Computed values

r²SCAN predicts that the W interstitial (Wᵢ) in monoclinic Al₇BN₈ (Cm, no. 8) (ordered phase of the alloy) (remark: this charge state isn't settled) has a Bader charge of the W atom in charge state +6 of 2.55 e, a Bader charge of the W atom in charge state +5 of 2.22 e, a Bader charge of the W atom in charge state +2 of 1.92 e, a Bader charge of the W atom in charge state +1 of 1.65 e, a Bader charge of the W atom in charge state 0 of 1.35 e and a Bader charge of the W atom in charge state -1 of 1.26 e.

r²SCAN predicts that the W interstitial (Wᵢ) in orthorhombic Si₂CN₄ (Aea2, no. 41) has a Bader charge of the W atom in charge state +3 of 2.06 e, a Bader charge of the W atom in charge state +2 of 1.97 e, a Bader charge of the W atom in charge state +1 of 1.90 e, a Bader charge of the W atom in charge state 0 of 1.96 e, a Bader charge of the W atom in charge state -1 of 1.76 e and a Bader charge of the W atom in charge state -3 of 1.80 e.